Within PBEsol, monoclinic ZrO2 (P21/c) alloyed with Al and W at 12.5% and 6.25% of the metal sites, respectively (no applied stress, one SQS realization with cell contents Zr26Al4W2O64) (remark: not checked against measurements) is found to have a mean optical dielectric constant of 5.23.

Within ωB97M-V//ωB97X-D3(BJ), gaseous OsS (name: osmium monosulfide) is found to have a GS spin multiplicity of 5.

The initial uptake of MoCl5 after the inhibitor bis(dimethylamino)dimethylsilane (100 Pa; a layer with a one-molecule gap in each cell wherever it stays) on bare W(110) versus amorphous Si3N4 with 4.3 NH2 and 4.3 NH per nm² (precursor at 10 Pa) was studied in transition-state theory on rev-vdW-DF2//r²SCAN+rVV10 (no better than guessing on published processes) (remark: this method missed its lab check on sticking probabilities; first steps on ideal surfaces, not a film's selectivity; one patch of a glass that a learned potential made; the limits are for a further step that takes 1 s or no time; the slab has a lower form; this approach missed its lab check on selectivity; uptake on Si3N4 may be too high; uptake on W(110) may be too high), where its lower estimate of log10 of the relative uptake rate, W(110) vs. Si3N4, at T = 550 °C equals 0.4 and its upper limit of the log10 uptake-rate ratio W(110)/Si3N4 at 550 °C equals 1.4.

Within rev-vdW-DF2, IrCl(CO)* dissociation into IrCl* and CO* on the Al/Ir-terminated IrAl(110) surface is found to have a length of the breaking Ir-C bond in the transition state of 2.47 Å, an imaginary frequency of the transition state (magnitude, rigid slab) of 237 1/cm, a net charge on the adsorbate at the saddle point (Bader partitioning) of -1.51 e and a ZPE correction to E_a,fwd of -0.04 eV.

Vacancy-mediated migration of Au in MoSi2 (moly disilicide) [I4/mmm] (replacing silicon, with a silicon-site vacancy as its partner) was studied in r2SCAN (remark: not checked against measurements; may not be converged with the cell's size), where its solute–vacancy binding energy (positive = attractive) equals -0.14 eV.

Within r2SCAN, the O_S-V_Mo complex in 2H-moly disulfide (2H polytype, experimental lattice constants, charge state -2) is found to have a Q_S (Bader, single atom at r = 2.1 Å from the defect centre) of -0.25 e, a Q_Mo (Bader, single atom at r = 2.3 Å from the defect centre) of 1.57 e, a Q_Mo (Bader, single atom at r = 2.4 Å from the defect centre) of 1.45 e, a Q_S (Bader, single atom at r = 2.4 Å from the defect centre) of -0.61 e, a Q_S (Bader, single atom at r = 2.6 Å from the defect centre) of -0.26 e and a Q_S (Bader, single atom at r = 2.9 Å from the defect centre) of -0.61 e.

Within PBE0-D3(BJ)/SMD//B3LYP-D4, the aluminum silicate model compound Si(OH)3-OAl(OH)2(H2O) undergoing neutral Si–O hydrolysis in aqueous medium (microsolvated by 3 additional waters, in pure water, associative channel) (remark: this method missed its lab check; includes the metal's uptake of water; the metal may hold too few waters; forms with a further bridge, which can be much lower, were left out) is found to have a Gibbs free energy of the reactant complex relative to the separated reactants at 25 °C of -26.4 kJ mol⁻¹, an activation free energy ΔG‡ from the isolated reactants to TS1 at 25 °C (H transfer with formation of the Si-O bond) of 51.5 kJ mol⁻¹, a Gibbs free energy of the first intermediate (adduct) relative to the separated reactants at 25 °C of 49.4 kJ mol⁻¹, a free energy of the second transition state (2 hydrogen transfers) with respect to the isolated reactants at 25 °C of 57.4 kJ mol⁻¹, a G_rel of intermediate 2 (adduct, 25 °C, reference: reactants at infinite separation) of 38.8 kJ mol⁻¹ and a ΔG(TS3, Si–O cleavage) vs. separated reactants at 25 °C of 43.6 kJ mol⁻¹.

A C atom (in C2F3O2; bonded to 2 O and C) of the adsorbed product of the step OH* + CF3COOH → O2CCF3* + H2O on hydroxylated MgO(111) surface with 13.1 bridging OH groups per nm² (adsorbed at an areal density of 1.09/nm²) was studied in r²SCAN ΔSCF on r²SCAN+rVV10 geometries (remark: not checked against measurements; the product may have lower forms; less sure, as electrons probably drifted into a level that the hole pulls down), where its C 1s binding energy minus that of C bonded to 2 O and C in gaseous CF3COOH equals -4.48 eV and its core-hole screening contribution to the C 1s binding energy shift with respect to C bound to 2 O and another C in gaseous CF3COOH equals -2.13 eV.

Within PBEsol, a single Ru adatom at an A step (with a square microfacet), with In in every third site of its edge, of Ru(0001) (remark: the adatom is metastable, as it's lower once it enters or rearranges the surface; the added element's arrangement is assumed) is found to have a shortest distance to an Ru atom at the bottom of the step of 2.45 Å, a q_B at the foot of the step of -0.03 e and an absolute Hirshfeld spin moment at the foot of the step of 0.00 μB.

Within r2SCAN, the N_O defect in amorphous Ga2O3 (on a threefold-coordinated O site with Ga neighbors at 1.83, 1.93 and 1.95 Å in the pristine host) (remark: a learned potential made the glass; not checked against measurements, and a related check on crystals missed; one site in one model) is found to have a reaction energy for filling the oxygen vacancy with ½N2 (charge state 0 → -1, Fermi level at the CBM, negative if favorable) of -1.34 eV and a reaction energy for filling the oxygen vacancy with ½N2 (charge state +2 → -1, Fermi level at the CBM, negative if favorable) of -1.88 eV.

Within r²SCAN+rVV10, a shorted capacitor of polar (Pca21) HfO2 (001) between Si-ended NiSi2(001) electrodes (8 cation planes thick, fluorite-type NiSi2 strained to fit the film, abrupt single-domain model, polarization counted from cubic fluorite, planes counted from the interface that the polarization points away from) (remark: not checked against measurements; the electrode is strained by up to 6.7%; an electrode reconstructed) is found to have a DOS(E_F) of cation plane 7 of 0.011 per eV per cation and a DOS(E_F) of cation plane 8 of 0.14 per eV per cation.

The reaction SiCl2(g) + H* → SiHCl2* (insertion in a surface bond) at a surface Si atom on hydrogen-passivated silicon (001) 2×1 surface at +1.5% strain parallel to the surface (2.44 nm² supercell) was studied in transition-state theory on RPBE//r²SCAN+rVV10 (remark: not checked against measurements), where its log10 r (r in s⁻¹ per free site), from the gas phase at 1 Torr and 400 °C equals -4.5, its log10 r (r in s⁻¹ per free site), from the gas phase at 1 Torr and 600 °C equals -3.1, its log10 r (r in s⁻¹ per free site), from the gas phase at 1 Torr and 800 °C equals -2.2 and its log10 r (r in s⁻¹ per free site), from the gas phase at 1 Torr and 1000 °C equals -1.5.